First-principles data

pair of neutral Be and Ar atoms in vacuum, lowest-energy spin-unrestricted solution found / scalar-relativistic r2SCAN / expectation value of S² at a separation of 0.07 Å: 6.00 / expectation value of S² at a separation of 0.1 Å: 6.00 / expectation value of S² at a separation of 0.125 Å: 2.03 / expectation value of S² at a separation of 0.15 Å: 2.01 / expectation value of S² at a separation of 0.2 Å: 2.00 / expectation value of S² at a separation of 0.25 Å: 2.00
O in place of one Ir atom in the top plane of the stepped Ir(211) surface, O relaxes off the site / rev-vdW-DF2 (remark: this method missed its lab check on pure metals) / O_Ir defect formation energy with chemical potentials from gas-phase H2O minus H2 for O and the elemental solid for Ir: 0.53 eV / solute segregation energy (zero at the corresponding site 4.6 Å deep, negative where this site is more stable): -3.62 eV
(101) surface of α-cristobalite SiO2 with a single-silanol density of 4.9 nm⁻², O atom (in C4H11O2Si; bonded to C and Si; accepting an H bond from O) of the adsorbed product of the step O-Si(nPr)(OMe)2* + H2O → O-Si(nPr)(OH)(OMe)* + MeOH (earlier: Si(nPr)(OMe)3 binds at O-H and loses OMe as MeOH), at a coverage of 0.61/nm² / r2SCAN on r2SCAN+rVV10 geometries (remark: the product may have lower forms) / atoms-in-molecules (AIM) charge on O in the ground state: -1.39 e / Bader charge on core-ionised O, counting the hole's positive charge: -0.79 e / screening electrons gained by the adsorbate with the core hole (Bader count, which overstates charge transfer): 0.11
gas-phase reaction TaF4(NHtBu) → TaF4 + NHtBu / r2SCAN-D4//PBE0-D3(BJ) (remark: not checked against measurements) / bond dissociation enthalpy (BDE) at 298 K: 370.6 kJ mol⁻¹
a-InGaO (In:Ga = 1:2), Ga atom (neighbours O at 1.83, 1.91, 1.99, 2.02 and 2.11 Å; nearest metal Ga at 2.98 Å; 2.09 Å from the defect) at an O vacancy (charge +1; the missing O was bonded to 1 In and 3 Ga; nearest metals In at 2.0 Å, Ga at 2.1 Å, Ga at 2.2 Å, Ga at 2.4 Å and Ga at 3.1 Å) / r²SCAN (remark: a learned potential made the glass; this form is never the stable one in HSE06) / local s spin magnetization inside the PAW sphere: 0.010 electrons / p-electron spin moment of the atom within its PAW sphere: 0.009 electrons / l = 2 spin population in the atom's PAW augmentation sphere: 0.002 electrons
initially clean anatase TiO2(101) after substitution of 7.8 O atoms per nm², each by 2 Cl, reaction O(surface) + 2 HCl(g) → 2 Cl(surface) + H2O(g), 1.16 nm² surface cell / r2SCAN+rVV10 (remark: not checked against measurements; a rebuilt layer, which a real surface needn't reach) / coverage-averaged reaction energy, 0 → this coverage: -0.53 eV / incremental reaction energy, averaged from 5.2 per nm² up to this coverage: -0.10 eV
β-Si3N4(0001) with 6.0 NH2 and 6.0 NH per nm², after Br-for-NH2 exchange at 2.0 per nm², 1.50 nm² surface cell / r2SCAN+rVV10 (remark: from a provisional projection) / average Br–Si ICOHP of added Br bonded to 1 Si: -5.99 eV / mean ICOBI per Br–Si bond, added Br with 1 Si neighbors: 0.78
the gas-phase dissociative ionization e⁻ + GaOBr → GaBr⁺ + O + 2 e⁻ / r2SCAN-D4//ωB97X-D3(BJ) (remark: not checked against measurements) / thermochemical threshold at 0 K: 12.85 eV
pair of neutral O and Kr atoms in vacuum, lowest state found, referenced to the free atoms / scalar-relativistic r2SCAN (remark: not checked against measurements) / interaction potential at an internuclear distance of 1 Å: 42.70 eV / interaction potential at an internuclear distance of 1.1 Å: 24.56 eV / interaction potential at an internuclear distance of 1.2 Å: 14.07 eV / interaction potential at an internuclear distance of 1.3 Å: 8.050 eV / interaction potential at an internuclear distance of 1.4 Å: 4.646 eV / interaction potential at an internuclear distance of 1.5 Å: 2.771 eV
a-GaZnO (Ga:Zn = 1:5), O atom (bonded to 1 Ga and 2 Zn at 1.87 to 1.96 Å), quenched structure 1, no defects / LAK on r2SCAN geometries (remark: such values missed their lab check; a learned potential made the glass) / ¹⁷O quadrupole coupling constant (C_Q): 3.21 MHz
the Σ59 (7-13)[11-2] symmetric tilt grain boundary in rock-salt TiC / RPBE (remark: not checked against measurements) / interfacial energy of the grain boundary: 2.102 J/m²
clean NiSi(010) slab (Miller indices referred to the Pnma cell with b shortest), O atom (bonded to H and C, and to Ni of the surface) of intact adsorbed CF3COOH, at a coverage of 0.89/nm² / PBEsol ΔSCF on r2SCAN+rVV10 geometries (remark: its lab check passed, but had no case like this; the thin slab distorts; the surface is metastable, as it has a lower form; at best metastable, as a reacted form is lower) / E_B(O 1s) (E_F = 0, calibrated to one experimental line): 533.20 eV